Simulation summary

Compound  Symmetry  Case  Functional  Remark  Result
CuCrO2  C2/m  +2.4% uniaxial strain along [001], other dimensions held  PET-OMat-S (machine-learned potential)  doubtful  energy relative to the unstrained cell 7.494 meV/atom; uniaxial stress, positive in tension 8.644 GPa
TiO2(B)  C2/m  -0.8% biaxial strain in the (001) plane  PET-OMat-S (machine-learned potential)  -  energy relative to the unstrained cell 1.665 meV/atom; mean in-plane stress, positive in tension -2.752 GPa